{"formula": "GeHf2N4", "sg": "Pm, No. 6", "xc": "mBJ", "electron band mass [m_e]": 0.49}
{"formula": "CoNiSnSi", "sg": "P4mm, No. 99", "case": "-1% equibiaxial strain in (001)", "xc": "LDA", "remark": "doubtful", "mean density of states in a window of roughly ±0.2 eV centred on EF [states/eV per atom]": 0.526, "half-trace of the in-plane stress tensor (compression negative) [GPa]": -1.094}
{"formula": "kawazulite (Bi2SeTe2)", "xc": "HSE", "calculated bandgap [eV]": 0.5, "observed": "band gap = 0.29 eV (maximum of Bi2Te3-Bi2Se3 alloy series, near this composition)"}
{"formula": "NbWMo", "sg": "P3m1, No. 156", "xc": "GGA-PBE", "mean Fermi velocity ⟨vF⟩ [10⁵ m/s]": 7.666}
{"formula": "ordered Si0.5Ge0.5O2", "sg": "P21/c, No. 14", "xc": "GGA-PBE", "directional harmonic mean hole mass ⟨1/mh*⟩⁻¹ [m_e]": 1.332}
{"formula": "FeCoMnNi", "sg": "Pmmm, No. 47", "case": "lattice parameters set to FeCoPtNi values", "xc": "GGA-PBEsol", "mean density of states in a window of roughly ±0.2 eV centred on EF [states/eV per atom]": 1.622, "spin polarization P close to the Fermi level [%]": -17.86, "maximum local spin moment [μ_B]": 2.893}
{"formula": "Hf2PtNiSi2", "sg": "P21/m, No. 11", "xc": "GGA-PBE", "remark": "doubtful: it includes the strain energy of another functional's geometry", "formation energy [eV per atom]": -1.0}
{"formula": "GdY", "sg": "R-3m, No. 166", "xc": "r²SCAN", "remark": "not the ground state; doubtful: it includes the strain energy of another functional's geometry", "formation energy [eV per atom]": 0.1}